Computed values

| formula | space group | case | theory | share of the lattice thermal conductivity that is tunnelling between modes at 300 K by the Boltzmann equation in a learned potential [%] | share of the heat-carrying phonons' scattering that is by four-phonon collisions at 300 K by the Boltzmann equation in a learned potential [%] | free path beyond which half of the heat is carried at 300 K by the Boltzmann equation in a learned potential [nm] | lattice thermal conductivity along a at 300 K by the Boltzmann equation in a learned potential [W/(m K)] | lattice thermal conductivity along b at 300 K by the Boltzmann equation in a learned potential [W/(m K)] | lattice thermal conductivity along c at 300 K by the Boltzmann equation in a learned potential [W/(m K)] |
|---|---|---|---|---|---|---|---|---|---|
| orthorhombic AgAuO8Pd2Zn4 | Pmmm | temperature: 300 | Boltzmann equation in PET-MAD, on a structure that the potential relaxed and DFT didn't | 2.79 | 10.4 | 18.6 | 6.32 | 17.98 | 4.75 |